Simulation summary

a single Mo adatom on Ru(0001) with Zn in a quarter of its top layer by DFT-PBEsol (remark: the added element's arrangement is assumed) => adatom–Ru bond length (shortest) at the most stable site 2.33 angstrom, elevation above the unadsorbed surface's outermost atom at the energetically lowest site 1.41 angstrom, Bader charge at the most stable site 0.45 e, adatom local spin magnetic moment, magnitude, by Hirshfeld analysis at the energetically most favourable site 0.00 μ_B
single adatom of Cu on the Ta(110) substrate capped with one pseudomorphic Ru layer by DFT-PBEsol (remark: the clean slab's structure differs between functionals; the added element's arrangement is assumed) => adatom–Ru bond length (shortest) at the most stable site 2.40 angstrom, elevation above the unadsorbed surface's outermost atom at the energetically lowest site 1.12 angstrom, Bader charge at the most stable site -0.12 e, adatom local spin magnetic moment, magnitude, by Hirshfeld analysis at the energetically most favourable site 0.00 μ_B
a single Cu adatom on one layer of pseudomorphic Ru on Mo(110) by r2SCAN+rVV10 (remark: the added element's arrangement is assumed) => adatom–Ru bond length (shortest) at the most stable site 2.46 angstrom, elevation above the unadsorbed surface's outermost atom at the energetically lowest site 1.54 angstrom, Bader charge at the most stable site -0.02 e, adatom local spin magnetic moment, magnitude, by Hirshfeld analysis at the energetically most favourable site 0.00 μ_B
single Cu atom adsorbed on a pseudomorphic Ru bilayer on Rh(111) by DFT-PBEsol (remark: the added element's arrangement is assumed) => shortest distance to an Ru atom at the transition state of the lowest-barrier hop 2.43 angstrom, height above the topmost atom of the clean surface at the saddle point of the lowest-barrier hop 1.98 angstrom, Bader charge in the transition state (TS) of the easiest hop 0.06 e, unsigned Hirshfeld spin moment of the adatom in the transition state for the easiest hop 0.00 μ_B
Co/RuAl(110) (single adatom, bare surface) by rev-vdW-DF2 => shortest distance to an Ru atom at the transition state of the lowest-barrier hop 2.26 angstrom, height above the topmost atom of the clean surface at the saddle point of the lowest-barrier hop 1.74 angstrom, Bader charge in the transition state (TS) of the easiest hop -0.31 e, unsigned Hirshfeld spin moment of the adatom in the transition state for the easiest hop 1.86 μ_B
isolated ruthenium adatom on a two-layer pseudomorphic ruthenium film on the (111) surface of copper by DFT-PBEsol (remark: the adatom is partly embedded, or the surface buckles under it; probably depends on the cell's size; functionals disagree on its spin; the added element's arrangement is assumed) => adatom–Ru bond length (shortest) at the most stable site 2.46 angstrom, elevation above the unadsorbed surface's outermost atom at the energetically lowest site 1.87 angstrom, Bader charge at the most stable site -0.01 e, adatom local spin magnetic moment, magnitude, by Hirshfeld analysis at the energetically most favourable site 0.00 μ_B